| Compound | Space group | Case | Method | ΔE vs. the undeformed cell [meV atom⁻¹] | Average in-plane stress (tensile positive) [GPa] |
|---|---|---|---|---|---|
| Ga2Al2N3P | Cmm2 | +1% biaxial strain in the (001) plane | PBEsol | 1.670 | 2.079 |